DFT results

Within r2SCAN+rVV10, a freestanding 5-cation-layer (001) slab cleaved from bulk C2/m β-Ga₂O₃ (clean slab, indexed to a 12.2 × 3.0 × 5.8 Å bulk cell) (remark: not checked against measurements) is found to have a surface stress σ_s parallel to the 3.04 Å side of the cell (+ tensile, − compressive) of -1.60 N/m and a transverse surface stress (90° to the 3.04 Å cell axis, tensile > 0) of 2.62 N/m.
A vanadium dopant on a Si site adjacent to a Si vacancy defect in 4H-silicon carbide (h and k Si sites, moment 0 μB for q = +1 and 1 μB for q = 0, metastable structure for q = +1) was studied in DFT (r2SCAN) (remark: the same atoms are lower as another defect; the spin is unsure; may be a broken-symmetry spin state; one charge would lose its carrier to a band), where its configuration coordinate displacement ΔQ for the +1/0 transition equals 0.58 amu^½ Å and its maximum atomic displacement between charge states +1 and 0 equals 0.05 Å.
Within DFT-PBEsol, w-BeO:Zn with Zn at 16.7% of cation sites (σ = 0, Be₄₀Zn₈O₄₈ SQS (one configuration), lowest path found for P reversal of 48 f.u., no constraint on the path) (remark: not checked against measurements) is found to have an energy barrier to polarisation reversal, ΔE_b of 56.9 meV per formula unit.
Mn_4/ZnO(10-10) (wurtzite, bare surface) (unreacted with the surface) was studied in DFT-PBEsol (remark: the same calculation in r2SCAN+rVV10 missed its lab check; rests on an intact structure that is metastable against reacting with the surface; the flat form isn't level), where its energy of the heaped or upright form relative to the flat-lying form equals -0.02 eV.